First-principles data

According to r2SCAN+D3(BJ), P substituting for S (site 3 of 4) in TaNb2WS8 [P-6m2] (1 in 32) (remark: doubtful: the cells may differ in a second way, such as a distortion that only some of them made, so their differences needn't come from the stated change) has a substitution energy of 2.16 eV.

At the PBEsol level, a zinc dopant on a copper site (ZnCu) in intermetallic PdCu4In [F-43m, no. 216] (1-in-16 replacement) shows a substitution energy of -0.34 eV.

At the MACE-MPA-0 (machine-learned potential) level, V substituting for Ti in ZrTiFe2 [P4/mmm] (1 in 8) shows a substitution energy of 0.54 eV.

According to PBEsol, a copper dopant on a manganese site (CuMn) in rubidium manganese iodide RbMnI3 [P63/mmc, no. 194] (1-in-6 replacement) has a substitution energy of 1.07 eV.

According to HSE06, a cobalt dopant on a silver site (CoAg) in Ag3NO3Se [R3c, no. 161] (1-in-12 replacement) has a substitution energy of -0.31 eV.

According to HSE06, Cl substituting for F (site 3 of 3) in Ge2ZrF8 [C2/m] (1 in 32) (remark: doubtful: it includes the strain energy of another functional's geometry) has a substitution energy of 2.19 eV.

According to r2SCAN, Ga substituting for Si in Ca4Al3Si [Pmm2] (1 in 4) has a substitution energy of 0.17 eV.

According to PBEsol, a nitrogen dopant on an oxygen site (NO) (4-fold site) in KAgCO3 [Ibca, no. 73] (1-in-12 replacement) has a substitution energy of 3.89 eV.

According to HSE06, a lithium dopant on a bismuth site (LiBi) in trirutile MgBi2O6 (1-in-8 replacement) (remark: doubtful: it includes the strain energy of another functional's geometry) has a substitution energy of 5.65 eV.

According to r2SCAN, a boron dopant on a gallium site (BGa) (site 5 of 5) in Ga5AlAsSb5 [Pm, no. 6] (1-in-20 replacement) has a substitution energy of 2.30 eV.

According to optB88-vdW, a zirconium dopant on a copper site (ZrCu) (site 2 of 2) in kesterite-type Cu2ZnSnSe4 (1-in-10 replacement) (remark: doubtful) has a substitution energy of -0.94 eV.

At the PBEsol level, a molybdenum dopant on a titanium site (MoTi) in intermetallic Ti3Al [P63/mmc, no. 194] (1-in-18 replacement) shows a substitution energy of 0.19 eV.

According to PBEsol, a barium dopant on a lanthanum site (BaLa) in intermetallic LaGa2Al2 [I4/mmm, no. 139] (1-in-9 replacement) has a substitution energy of 0.72 eV.

According to LDA, Mo substituting for V in NaCaVO4 [Cmcm] (1 in 4) (remark: doubtful: it includes the strain energy of another functional's geometry) has a substitution energy of 3.55 eV.

At the r2SCAN level, an arsenic dopant on a tellurium site (AsTe) in Bi2O2Te [I4/mmm, no. 139] (1-in-5 replacement) shows a substitution energy of 1.64 eV.

According to r2SCAN, Cl substituting for O (next to 3 Cd and 1 Zn) in CdZnO2 [R3m] (1 in 16) has a substitution energy of 1.28 eV.